W_3/CH₃–Si(111) (one CH₃ on each top-layer Si atom), lowest form found, unreacted with the surface | rev-vdW-DF2 (remark: the same calculation in r2SCAN+rVV10 missed its lab check; may include a change of the surface itself; the intact adatom is only metastable; rests on an intact structure that is metastable against reacting with the surface; the flat form isn't level) | E_b = [n E_adatom/slab − E_cluster/slab − (n − 1) E_slab]/n 3.50 eV | energy required to detach a single atom from the cluster onto the bare surface as an isolated adatom 5.34 eV